Calculated properties

Compound & Symmetry & System & Theory & Electron affinity [eV] \\
\hline
SnZrHfS6 & R3, No. 146 & 2D sheet, 1 layer & DFT-LDA & 6.14 \\